Simulation summary

compound & symmetry & theory & remark & formation energy from the elements [eV atom⁻¹] \\
\hline
matlockite-type BaFI & P4/nmm & BLYP & doubtful: it includes the strain energy of another functional's geometry & -2.97 \\